## AlP (P4<sub>2</sub>/mnm, tetragonal)
GFN1-xTB (tight binding) results
cell volume per atom: 22.5 Å³/atom

## GaAlTe<sub>2</sub>Se (Cc, monoclinic)
DFT (r2SCAN) results
cell volume per atom: 30.5 Å³/atom